Relaxed structures from a DFT study of these cases:
- Si on Ga's site with added H near the interface of Al2O3 on Al0.25Ga0.75N(0001)
- Si on Ga's site near the interface of Al2O3 on Al0.25Ga0.75N(0001)

They can include metastable forms and reference structures, such as a clean host or a free molecule. Learned potentials proposed many of the starting structures, and made any amorphous part.

A periodic cell (Al71Ga55H5N75O79Si, charge +1, net moment 1 μB), relaxed in r2SCAN:
286
Lattice="11.4785 0 0 -0.4415 11.47 0 -0.3357 -0.4538 23.5157" pbc="T T T"
N 3.493 0.887 0.022
N 5.578 3.18 0.048
N 2.53 4.003 0.129
N 10.95 4.798 0.116
N 7.842 5.497 0.072
N 0.803 10.095 0.066
N 0.357 1.688 0.201
N 8.725 2.404 0.158
N 4.713 6.291 0.209
N 6.92 8.594 0.192
N 6.537 0.167 0.32
N 1.738 7.082 0.282
N 10.041 7.846 0.335
N 3.949 9.33 0.258
N 9.114 10.925 0.333
Al 5.176 1.461 0.728
Ga 2.184 2.181 0.722
Ga 10.476 3.012 0.75
Ga 7.349 3.723 0.689
Ga 4.323 4.467 0.77
Ga 1.219 5.256 0.804
Ga 9.57 6 0.805
Ga 6.54 6.764 0.783
Al 3.49 7.575 0.845
Ga 0.359 8.356 0.845
Ga 2.568 10.626 0.757
Ga 10.958 11.344 0.8
Al 8.284 0.725 0.879
Ga 8.665 9.097 0.896
Al 5.666 9.84 0.858
N 5.176 1.401 2.677
N 2.157 2.175 2.702
N 10.518 2.98 2.712
N 7.402 3.736 2.697
N 4.319 4.496 2.735
N 6.529 6.802 2.746
N 3.404 7.563 2.736
N 5.665 9.898 2.749
N 2.558 10.676 2.723
N 10.952 11.381 2.749
N 8.243 0.692 2.761
N 1.239 5.309 2.764
N 9.614 6.017 2.764
N 0.402 8.314 2.792
N 8.725 9.1 2.818
Al 6.506 0.191 3.335
Al 3.448 0.94 3.332
Ga 0.37 1.709 3.347
Ga 5.644 3.2 3.32
Ga 2.551 3.981 3.338
Ga 10.074 7.812 3.348
Ga 3.874 9.37 3.34
Ga 8.737 2.484 3.35
Ga 10.95 4.756 3.381
Ga 7.839 5.509 3.362
Ga 4.758 6.288 3.352
Al 1.69 7.049 3.365
Ga 6.953 8.584 3.399
Ga 0.815 10.127 3.38
Ga 9.167 10.903 3.379
N 6.53 0.186 5.238
N 3.415 0.907 5.254
N 0.32 1.738 5.312
N 8.79 2.485 5.316
N 5.66 3.227 5.287
N 2.551 3.987 5.297
N 7.837 5.56 5.335
N 4.809 6.323 5.318
N 1.676 7.043 5.271
N 10.049 7.851 5.305
N 3.852 9.394 5.298
N 0.837 10.14 5.337
N 9.182 10.848 5.343
N 10.925 4.728 5.362
N 7.004 8.568 5.364
Ga -0.079 -0.065 5.943
Ga 8.292 0.69 5.912
Ga 5.188 1.44 5.895
Ga 2.108 2.201 5.939
Al 10.509 2.97 5.944
Ga 7.431 3.745 5.921
Ga 4.329 4.513 5.886
Ga 1.233 5.261 5.944
Ga 9.623 6.061 5.916
Al 6.543 6.811 5.914
Ga 3.442 7.589 5.906
Ga 0.361 8.34 5.874
Al 8.752 9.094 5.88
Ga 5.644 9.877 5.903
Al 2.567 10.642 5.912
N 5.182 1.453 7.848
N 4.282 4.503 7.83
N 6.557 6.807 7.81
N 8.868 9.032 7.807
N 2.581 10.604 7.816
N -0.042 -0.034 7.907
N 8.304 0.697 7.877
N 2.072 2.237 7.921
N 10.502 2.935 7.855
N 7.481 3.735 7.883
N 1.258 5.236 7.924
N 9.686 6.216 7.935
N 3.423 7.632 7.864
N 0.258 8.309 7.852
N 5.62 9.87 7.857
Ga 5.647 3.249 8.434
Ga 4.763 6.302 8.414
Si 10.105 7.895 8.378
Ga 6.986 8.607 8.43
Ga 6.515 0.195 8.502
Ga 3.412 0.933 8.505
Al 0.347 1.709 8.538
Al 8.764 2.45 8.465
Al 2.586 3.976 8.482
Ga 10.926 4.742 8.525
Ga 7.876 5.555 8.517
Ga 1.675 7.051 8.496
Al 3.876 9.38 8.466
Ga 0.823 10.123 8.524
Ga 9.225 10.908 8.498
N 10.179 8.128 10.12
N 8.776 2.445 10.35
N 4.782 6.278 10.33
N 5.595 3.258 10.368
N 2.664 3.984 10.391
N 6.962 8.692 10.357
N 3.874 9.409 10.361
N 9.219 10.928 10.438
N 6.462 0.197 10.46
N 3.383 0.897 10.472
N 0.328 1.645 10.488
N 10.918 4.577 10.46
N 7.821 5.493 10.461
N 1.691 7.025 10.462
N 0.902 10.077 10.479
H 9.965 7.2 10.574
Ga 7.383 3.663 10.921
Ga 1.232 5.185 10.899
Ga 5.126 1.508 11.036
Al 10.473 2.85 11.048
Al 4.39 4.56 10.99
Ga 6.521 6.849 10.967
Ga 3.51 7.592 10.971
Ga 8.724 9.18 10.982
Al 5.605 9.901 10.993
Ga 8.268 0.686 11.079
Ga 2.098 2.231 11.069
Ga 0.431 8.318 11.139
Al 2.591 10.616 11.107
Ga -0.036 -0.19 11.177
Ga 9.501 5.673 11.486
H 8.297 0.618 12.608
O 4.747 4.758 12.749
O 1.157 4.98 12.723
O 6.592 7.36 12.711
O 9.121 8.81 12.743
O 5.343 9.899 12.731
O 4.721 2.018 12.848
O 7.326 3.32 12.753
O 3.869 7.471 12.775
O 10.381 2.98 12.874
O 2.597 10.772 12.901
O 1.86 2.416 12.983
O 0.239 7.863 13.002
O -0.24 10.686 12.964
O 8.786 5.913 13.208
Al 5.681 3.374 13.639
Al 8.148 7.585 13.578
Al 0.501 3.559 13.677
Al 5.323 8.28 13.703
Al 8.737 2.851 13.795
Al 3.986 6.024 13.803
Al 0.818 6.359 13.785
Al 4.168 10.724 13.837
Al 10.579 9.157 13.94
Al 3.304 2.158 13.992
Al 1.137 11.136 14.182
O 8.677 1.254 14.611
O -0.385 5.322 14.593
O 2.398 6.168 14.645
O 5.538 0.393 14.818
O 4.136 3.531 14.845
O 6.977 8.527 14.757
Al 9.299 5.653 14.933
O 5.11 6.759 14.913
O 4.251 9.294 14.87
O 3.087 0.675 14.994
O 0.427 0.782 15.041
O 9.604 7.58 14.987
O 6.683 2.896 15.09
O 9.026 3.891 15.145
O 0.736 9.621 15.107
O 9.454 10.176 15.056
Al 10.155 0.429 15.251
Al 7.042 1.064 15.438
O 0.875 3.337 15.402
O 7.505 5.811 15.659
Al 8.007 9.528 15.841
Al 6.503 7.219 16.04
Al 7.464 4.088 16.248
Al -0.092 4.725 16.336
Al 4.509 0.748 16.363
Al 2.36 6.356 16.417
O 7.273 10.997 16.409
Al 0.553 1.909 16.551
Al 4.329 3.853 16.594
Al 4.031 9.028 16.564
O 2.516 8.103 16.728
O 10.306 1.27 16.772
O 9.765 5.686 16.833
Al 0.987 9.107 16.773
O 0.739 6.152 16.855
Al 9.652 7.474 16.932
O 6.153 1.327 17.04
O 7.994 8.173 16.991
O 3.807 2.255 17.136
O 5.304 7.938 17.232
O 5.904 4.369 17.264
O 3.258 5.115 17.289
O 10.8 8.791 17.301
O 3.95 10.657 17.303
O -0.202 3.399 17.552
O 8.484 3.694 17.716
Al 7.165 0.278 17.937
O 1.508 1.307 17.985
Al 9.615 2.374 17.955
O 1.564 9.801 18.362
Al 9.072 5.241 18.577
O 8.49 1.096 18.652
Al 3.271 2.229 18.823
O 9.725 7.114 18.868
Al 5.061 7.575 18.957
Al 10.275 9.213 18.983
Al 1.519 -0.089 19.102
Al 5.877 4.533 19.079
O 5.898 10.699 19.093
O 2.103 3.585 19.212
Al 2.913 5.219 19.248
O 8.678 10.016 19.221
Al 4.083 10.567 19.224
O -0.635 10.921 19.19
Al 0.276 3.357 19.341
O 4.636 5.911 19.312
O 3.738 8.727 19.269
O 1.676 6.56 19.355
O 3.394 0.521 19.477
O 10.558 2.055 19.485
O 4.781 3.173 19.548
O 10.643 4.839 19.506
Al 1.94 8.364 19.529
Al 9.844 0.388 19.574
O 7.515 5.132 19.586
Al -0.185 6.573 19.703
Al 7.103 9.597 19.729
O 6.493 8.003 19.812
O 0.115 8.428 19.958
O 1.579 -0.349 21.024
O 6.705 1.983 21.232
O 0.54 3.517 21.225
O 3.029 5.038 21.18
O 3.981 10.527 21.198
O 9.288 0.526 21.299
O 3.394 2.198 21.441
Al 5.217 2.841 21.426
O 5.783 4.67 21.423
O 2.043 8.581 21.352
O 8.925 3.765 21.475
Al 7.582 5.045 21.515
O 10.814 6.287 21.466
O 7.225 9.672 21.502
Al 3.177 0.373 21.552
O 8.015 6.841 21.614
O 4.816 7.553 21.602
O 10.016 9.194 21.629
Al 0.469 9.515 21.629
Al 10.586 4.462 21.709
Al 8.327 2.036 21.773
Al 2.231 3.552 21.76
Al 6.618 7.987 21.758
Al 4.459 5.807 21.852
Al 3.665 8.918 21.905
Al 9.624 7.458 22.021
Al 8.739 10.392 22.028
H 0.015 1.216 22.694
H 6.229 -0.303 22.809
H 1.37 6.648 22.776

A periodic cell (Al71Ga55H5N75O79Si, charge +2), relaxed in r2SCAN:
286
Lattice="11.4785 0 0 -0.4415 11.47 0 -0.3357 -0.4538 23.5157" pbc="T T T"
N 3.493 0.89 0.025
N 5.579 3.183 0.054
N 2.532 4.005 0.134
N 10.95 4.799 0.125
N 7.842 5.499 0.079
N 0.804 10.096 0.071
N 0.356 1.69 0.207
N 8.724 2.406 0.163
N 4.713 6.293 0.217
N 6.92 8.595 0.196
N 6.537 0.168 0.327
N 1.737 7.084 0.288
N 10.04 7.848 0.341
N 3.948 9.331 0.263
N 9.115 10.927 0.341
Al 5.176 1.463 0.73
Ga 2.184 2.183 0.723
Ga 7.349 3.724 0.691
Ga 10.475 3.012 0.754
Ga 4.324 4.467 0.773
Ga 1.22 5.258 0.807
Ga 9.569 6.002 0.809
Ga 6.54 6.767 0.785
Al 3.488 7.577 0.85
Ga 0.359 8.358 0.848
Ga 2.568 10.628 0.759
Ga 10.958 11.346 0.805
Al 8.283 0.726 0.883
Ga 8.664 9.099 0.899
Al 5.665 9.841 0.861
N 5.172 1.401 2.682
N 2.152 2.176 2.708
N 10.514 2.98 2.719
N 7.399 3.735 2.704
N 4.315 4.496 2.741
N 3.399 7.564 2.744
N 2.555 10.675 2.729
N 8.241 0.693 2.769
N 1.236 5.31 2.771
N 9.61 6.018 2.773
N 6.525 6.803 2.753
N 0.398 8.314 2.8
N 8.722 9.1 2.824
N 5.662 9.897 2.755
N 10.949 11.381 2.758
Al 6.502 0.191 3.335
Al 3.444 0.94 3.332
Ga 0.366 1.709 3.349
Ga 5.639 3.199 3.319
Ga 2.547 3.981 3.339
Ga 10.07 7.814 3.348
Ga 3.87 9.37 3.341
Ga 8.735 2.484 3.353
Ga 10.948 4.755 3.378
Ga 7.833 5.508 3.359
Ga 4.753 6.288 3.351
Al 1.685 7.049 3.369
Ga 6.95 8.585 3.401
Ga 0.812 10.126 3.382
Ga 9.164 10.902 3.38
N 6.524 0.184 5.243
N 3.407 0.905 5.258
N 0.313 1.738 5.321
N 8.787 2.485 5.328
N 5.652 3.225 5.292
N 2.542 3.987 5.304
N 7.826 5.557 5.34
N 4.801 6.323 5.323
N 1.666 7.043 5.284
N 10.041 7.85 5.313
N 3.846 9.393 5.304
N 0.829 10.137 5.346
N 10.92 4.727 5.368
N 6.998 8.567 5.373
N 9.176 10.846 5.351
Ga -0.085 -0.066 5.94
Ga 8.285 0.687 5.909
Ga 5.179 1.435 5.89
Ga 2.103 2.2 5.935
Al 10.505 2.972 5.946
Ga 7.421 3.742 5.914
Ga 4.32 4.514 5.881
Ga 1.226 5.26 5.944
Ga 9.614 6.057 5.896
Al 6.534 6.811 5.91
Ga 3.436 7.59 5.904
Ga 0.35 8.34 5.878
Al 8.745 9.092 5.882
Ga 5.638 9.876 5.901
Al 2.559 10.64 5.912
N 5.171 1.446 7.847
N 4.269 4.504 7.83
N 6.546 6.807 7.814
N 8.863 9.025 7.824
N 2.568 10.599 7.821
N -0.05 -0.034 7.91
N 8.299 0.695 7.881
N 2.066 2.235 7.923
N 10.5 2.948 7.875
N 7.467 3.731 7.888
N 1.242 5.235 7.942
N 9.669 6.206 7.927
N 3.414 7.63 7.869
N 0.239 8.305 7.875
N 5.613 9.867 7.861
Ga 5.626 3.242 8.416
Ga 4.752 6.3 8.411
Si 10.088 7.877 8.372
Ga 6.973 8.605 8.433
Ga 6.507 0.193 8.497
Ga 3.401 0.927 8.503
Al 0.346 1.706 8.533
Al 8.756 2.448 8.455
Al 2.576 3.972 8.478
Ga 10.91 4.757 8.511
Ga 7.861 5.551 8.485
Ga 1.67 7.052 8.497
Al 3.867 9.378 8.465
Ga 0.812 10.122 8.521
Ga 9.219 10.908 8.492
N 10.125 7.987 10.162
N 8.776 2.449 10.344
N 4.784 6.272 10.331
N 5.571 3.251 10.355
N 2.648 3.98 10.391
H 9.762 7.071 10.403
N 6.95 8.688 10.365
N 3.863 9.408 10.36
N 9.22 10.909 10.436
N 6.459 0.199 10.459
N 3.364 0.884 10.473
N 0.323 1.655 10.487
N 10.87 4.653 10.506
N 7.829 5.503 10.453
N 1.693 7.024 10.466
N 0.866 10.046 10.481
Ga 7.346 3.63 10.888
Ga 1.253 5.198 10.91
Ga 5.109 1.495 11.034
Al 10.472 2.835 11.049
Al 4.378 4.558 10.991
Ga 6.507 6.857 10.981
Ga 3.513 7.596 10.974
Ga 8.707 9.174 10.993
Al 5.593 9.904 10.993
Ga 8.264 0.677 11.073
Ga 2.096 2.225 11.079
Ga 0.408 8.286 11.143
Al 2.569 10.598 11.109
Ga -0.044 -0.195 11.186
Ga 9.42 5.42 11.491
H 8.308 0.649 12.603
O 7.335 3.369 12.732
O 4.746 4.759 12.744
O 1.152 4.988 12.722
O 6.632 7.327 12.732
O 9.131 8.84 12.746
O 5.352 9.896 12.73
O 4.723 2.021 12.84
O 3.897 7.474 12.769
O 10.365 3.011 12.86
O 2.597 10.757 12.899
O 1.86 2.424 12.986
O 0.219 7.834 12.992
O -0.235 10.692 12.969
O 8.973 6.005 13.116
Al 5.681 3.377 13.635
Al 8.177 7.618 13.596
Al 0.5 3.571 13.692
Al 5.343 8.285 13.711
Al 8.708 2.836 13.803
Al 4.005 6.031 13.802
Al 0.841 6.361 13.803
Al 4.171 10.723 13.841
Al 3.308 2.158 13.996
Al 10.592 9.166 13.954
Al 1.147 11.133 14.189
O 8.691 1.241 14.608
O -0.356 5.309 14.596
O 2.421 6.17 14.642
O 5.548 0.397 14.813
O 4.163 3.523 14.843
O 6.989 8.547 14.754
Al 9.345 5.668 14.923
O 5.127 6.764 14.912
O 4.264 9.295 14.872
O 3.099 0.665 14.983
O 9.612 7.58 14.974
O 0.44 0.776 15.051
O 6.731 2.892 15.054
O 9.041 3.914 15.104
O 0.734 9.604 15.096
O 9.461 10.173 15.071
Al 10.168 0.426 15.263
Al 7.054 1.054 15.442
O 0.894 3.333 15.407
O 7.531 5.827 15.564
Al 8.01 9.536 15.859
Al 6.52 7.221 16.034
Al 7.487 4.107 16.218
Al -0.068 4.729 16.349
Al 4.521 0.752 16.365
Al 2.379 6.366 16.418
O 7.278 11.002 16.423
Al 0.565 1.911 16.561
Al 4.339 3.858 16.595
Al 4.045 9.036 16.571
O 2.529 8.113 16.72
O 10.313 1.282 16.772
O 9.774 5.687 16.817
O 0.747 6.179 16.829
Al 0.991 9.101 16.773
Al 9.662 7.471 16.948
O 6.165 1.344 17.031
O 7.998 8.154 16.98
O 3.814 2.259 17.13
O 5.926 4.395 17.232
O 5.319 7.939 17.227
O 3.262 5.114 17.284
O 10.799 8.798 17.299
O 3.963 10.665 17.304
O -0.186 3.406 17.555
O 8.497 3.705 17.689
Al 7.166 0.296 17.948
O 1.52 1.31 17.987
Al 9.621 2.383 17.958
O 1.565 9.801 18.358
Al 9.08 5.241 18.58
O 8.495 1.111 18.656
Al 3.273 2.231 18.819
O 9.728 7.104 18.858
Al 5.069 7.58 18.955
Al 10.285 9.231 18.984
Al 1.529 -0.087 19.105
Al 5.886 4.54 19.062
O 5.904 10.712 19.1
O 2.109 3.589 19.212
O 8.682 10.022 19.213
Al 4.09 10.571 19.232
O -0.629 10.934 19.191
Al 0.284 3.363 19.35
Al 2.922 5.222 19.255
O 4.646 5.914 19.299
O 1.68 6.561 19.348
O 3.743 8.731 19.262
O 3.401 0.524 19.478
O 10.564 2.064 19.486
O 4.789 3.182 19.531
O 10.65 4.842 19.501
Al 1.945 8.366 19.53
Al 9.849 0.398 19.579
O 7.522 5.127 19.58
Al -0.182 6.576 19.709
Al 7.109 9.607 19.735
O 6.498 8.013 19.812
O 0.115 8.43 19.955
O 1.585 -0.348 21.026
O 6.708 1.988 21.23
O 0.545 3.526 21.23
O 3.036 5.043 21.181
O 3.984 10.527 21.201
O 9.292 0.53 21.303
O 3.403 2.205 21.439
Al 5.221 2.848 21.42
O 5.786 4.674 21.426
O 2.045 8.58 21.351
O 8.929 3.769 21.479
Al 7.583 5.047 21.517
O 10.813 6.288 21.468
O 7.232 9.676 21.507
Al 3.182 0.377 21.555
O 8.016 6.841 21.615
O 4.819 7.554 21.602
O 10.02 9.197 21.631
Al 0.472 9.518 21.634
Al 10.589 4.464 21.72
Al 8.328 2.039 21.776
Al 2.237 3.556 21.764
Al 6.621 7.991 21.759
Al 4.463 5.81 21.861
Al 3.667 8.918 21.91
Al 9.624 7.46 22.026
Al 8.744 10.396 22.035
H 0.013 1.216 22.701
H 6.23 -0.303 22.816
H 1.369 6.65 22.782

A periodic cell (Al71Ga55H5N75O79Si), relaxed in r2SCAN:
286
Lattice="11.4785 0 0 -0.4415 11.47 0 -0.3357 -0.4538 23.5157" pbc="T T T"
N 3.497 0.883 0.02
N 5.578 3.176 0.04
N 2.53 4.001 0.124
N 10.951 4.797 0.104
N 7.841 5.495 0.062
N 0.805 10.092 0.06
N 0.36 1.685 0.189
N 8.725 2.403 0.151
N 4.716 6.289 0.197
N 6.922 8.592 0.185
N 6.54 0.165 0.313
N 1.742 7.081 0.272
N 10.042 7.845 0.324
N 3.954 9.33 0.252
N 9.115 10.923 0.32
Al 5.179 1.457 0.726
Ga 2.187 2.178 0.716
Ga 10.48 3.01 0.74
Ga 7.35 3.721 0.684
Ga 4.325 4.465 0.763
Ga 1.22 5.255 0.796
Ga 9.572 5.997 0.796
Ga 6.542 6.762 0.776
Al 3.495 7.573 0.836
Ga 0.361 8.352 0.836
Ga 2.571 10.622 0.755
Ga 10.958 11.341 0.791
Al 8.287 0.722 0.871
Ga 8.668 9.095 0.889
Al 5.671 9.838 0.855
N 5.183 1.396 2.671
N 2.165 2.167 2.69
N 10.525 2.973 2.697
N 7.407 3.732 2.684
N 4.329 4.491 2.723
N 6.535 6.796 2.736
N 3.413 7.558 2.724
N 5.672 9.893 2.743
N 2.565 10.67 2.717
N 10.957 11.373 2.737
N 8.249 0.684 2.75
N 1.247 5.303 2.752
N 9.62 6.011 2.751
N 0.408 8.308 2.779
N 8.732 9.094 2.808
Al 6.513 0.185 3.333
Al 3.456 0.934 3.331
Ga 0.379 1.7 3.337
Ga 8.741 2.477 3.34
Ga 5.652 3.196 3.32
Ga 2.562 3.973 3.329
Ga 4.765 6.282 3.35
Ga 10.08 7.804 3.343
Ga 3.881 9.363 3.338
Ga 10.957 4.749 3.372
Ga 7.846 5.503 3.358
Al 1.698 7.045 3.353
Ga 6.96 8.577 3.397
Ga 0.82 10.12 3.376
Ga 9.174 10.896 3.376
N 6.539 0.178 5.232
N 3.427 0.898 5.25
N 1.69 7.042 5.25
N 0.335 1.723 5.291
N 8.794 2.475 5.294
N 5.675 3.219 5.281
N 2.57 3.972 5.278
N 10.94 4.715 5.342
N 7.847 5.551 5.322
N 4.821 6.314 5.31
N 10.059 7.839 5.292
N 3.861 9.385 5.29
N 0.847 10.13 5.328
N 9.191 10.839 5.334
N 7.013 8.558 5.356
Ga -0.068 -0.074 5.942
Ga 8.302 0.682 5.912
Ga 5.2 1.434 5.898
Ga 2.117 2.194 5.938
Al 10.516 2.95 5.92
Ga 7.446 3.741 5.928
Ga 4.342 4.503 5.889
Ga 1.257 5.254 5.919
Ga 9.635 6.045 5.917
Al 6.557 6.799 5.917
Ga 3.452 7.58 5.905
Ga 0.371 8.328 5.871
Al 8.764 9.082 5.877
Ga 5.653 9.869 5.901
Al 2.575 10.632 5.912
N 5.198 1.447 7.848
N 10.505 2.888 7.802
N 4.307 4.491 7.827
N 6.574 6.796 7.807
N 0.269 8.292 7.843
N 8.882 9.014 7.795
N 5.627 9.862 7.847
N 2.589 10.592 7.812
N -0.028 -0.05 7.899
N 8.315 0.682 7.87
N 2.084 2.227 7.917
N 7.503 3.731 7.883
N 1.308 5.231 7.867
N 9.708 6.191 7.913
N 3.437 7.623 7.858
Ga 5.675 3.245 8.447
Ga 4.78 6.293 8.417
Si 10.115 7.865 8.368
Ga 6.994 8.597 8.426
Ga 6.529 0.183 8.505
Ga 3.426 0.922 8.504
Al 0.352 1.701 8.543
Al 8.783 2.44 8.461
Al 2.606 3.968 8.487
Ga 10.986 4.691 8.479
Ga 1.686 7.029 8.49
Al 3.886 9.368 8.466
Ga 0.829 10.102 8.527
Ga 9.238 10.891 8.493
Ga 7.905 5.552 8.562
N 10.169 8.064 10.109
N 8.8 2.432 10.346
N 11.115 4.414 10.303
N 4.778 6.276 10.332
N 6.961 8.698 10.343
N 5.641 3.255 10.38
N 2.723 3.96 10.394
N 3.879 9.396 10.358
N 9.229 10.893 10.426
N 6.479 0.187 10.458
N 3.406 0.878 10.467
N 0.345 1.583 10.494
N 7.832 5.526 10.494
N 1.695 6.997 10.455
H 10.001 7.116 10.534
N 0.903 10.034 10.478
Ga 7.439 3.696 10.93
Ga 1.248 5.144 10.888
Ga 5.152 1.505 11.027
Ga 2.108 2.215 11.04
Al 10.511 2.856 11.014
Al 4.424 4.551 10.992
Ga 6.52 6.852 10.965
Ga 3.499 7.579 10.965
Ga 8.733 9.143 10.962
Al 5.605 9.898 11.007
Ga 8.292 0.675 11.075
Ga 0.416 8.27 11.138
Al 2.589 10.597 11.1
Ga -0.471 11.247 11.172
Ga 9.556 5.783 11.773
H 8.32 0.57 12.604
O 1.172 4.952 12.736
O 6.502 7.487 12.678
O 9.092 8.806 12.746
O 5.274 9.948 12.74
O 4.746 2.013 12.849
O 7.348 3.307 12.762
O 4.762 4.769 12.76
O 3.808 7.475 12.781
O 10.4 2.98 12.868
O 2.554 10.78 12.891
O 1.88 2.383 12.973
O 0.254 7.902 13.023
O -0.27 10.684 12.973
O 8.493 5.959 13.386
Al 5.7 3.383 13.632
Al 0.535 3.506 13.635
Al 8.037 7.659 13.587
Al 5.236 8.322 13.698
Al 8.768 2.898 13.803
Al 3.957 6.027 13.805
Al 0.777 6.35 13.757
Al 10.552 9.151 13.946
Al 4.112 10.781 13.859
Al 3.328 2.148 13.975
Al 1.115 11.131 14.161
O 8.684 1.299 14.613
O 11.022 5.419 14.615
O 2.364 6.168 14.651
O 5.556 0.4 14.837
O 4.119 3.53 14.842
O 6.929 8.562 14.791
O 5.083 6.786 14.91
O 4.188 9.326 14.876
O 3.126 0.649 14.967
O 0.437 0.809 15.031
Al 9.22 5.721 14.993
O 9.567 7.65 15.039
O 9.439 10.21 15.045
O 6.661 2.92 15.11
O 0.723 9.648 15.129
Al 10.158 0.455 15.233
O 9.002 3.934 15.176
Al 7.051 1.093 15.442
O 0.827 3.365 15.379
O 7.459 5.834 15.845
Al 8.006 9.555 15.847
Al 6.459 7.253 16.063
Al 7.434 4.09 16.292
Al -0.138 4.748 16.313
Al 4.526 0.754 16.369
Al 2.328 6.349 16.418
O 7.284 11.032 16.411
Al 0.542 1.933 16.544
Al 4.313 3.849 16.59
Al 3.992 9.039 16.569
O 2.486 8.1 16.745
O 10.307 1.275 16.769
Al 0.97 9.125 16.783
O 9.747 5.729 16.873
O 0.732 6.116 16.917
Al 9.617 7.52 16.958
O 7.97 8.243 17.037
O 6.154 1.345 17.056
O 3.792 2.25 17.132
O 5.266 7.957 17.244
O 5.872 4.325 17.301
O 3.256 5.123 17.289
O 10.793 8.809 17.329
O 3.945 10.667 17.313
O -0.219 3.413 17.543
O 8.48 3.696 17.738
Al 7.169 0.292 17.941
O 1.497 1.32 17.983
Al 9.616 2.382 17.953
O 1.566 9.815 18.368
Al 9.054 5.255 18.58
O 8.492 1.108 18.66
Al 3.26 2.232 18.819
O 9.712 7.153 18.907
Al 5.047 7.58 18.966
Al 10.268 9.215 19.012
Al 1.515 -0.078 19.103
Al 5.861 4.527 19.098
O 5.899 10.705 19.09
O 2.096 3.593 19.203
Al 2.903 5.227 19.238
O 8.679 10.037 19.245
Al 4.082 10.578 19.224
O -0.634 10.928 19.204
Al 0.27 3.372 19.328
O 4.626 5.915 19.323
O 3.734 8.739 19.284
O 1.679 6.572 19.371
O 3.386 0.528 19.48
O 10.562 2.063 19.483
O 10.632 4.851 19.508
Al 1.941 8.375 19.532
Al 9.845 0.397 19.577
O 4.764 3.165 19.564
O 7.502 5.139 19.592
Al -0.184 6.582 19.697
Al 7.101 9.595 19.717
O 6.489 8.002 19.807
O 0.125 8.44 19.969
O 1.578 -0.343 21.03
O 6.703 1.984 21.228
O 0.538 3.524 21.216
O 3.022 5.038 21.178
O 3.985 10.538 21.198
O 9.289 0.534 21.301
O 3.384 2.197 21.449
Al 5.21 2.835 21.43
O 5.779 4.666 21.416
O 2.049 8.589 21.357
O 8.922 3.767 21.469
Al 7.578 5.046 21.513
O 10.821 6.293 21.465
O 7.217 9.674 21.495
Al 3.174 0.375 21.555
O 8.013 6.842 21.611
O 4.817 7.555 21.597
O 10.011 9.196 21.619
Al 0.472 9.518 21.627
Al 10.585 4.468 21.696
Al 8.325 2.039 21.768
Al 2.226 3.553 21.757
Al 4.455 5.807 21.84
Al 6.618 7.989 21.753
Al 3.671 8.925 21.901
Al 9.624 7.459 22.01
Al 8.733 10.393 22.015
H 0.019 1.211 22.683
H 6.229 -0.306 22.802
H 1.374 6.646 22.766
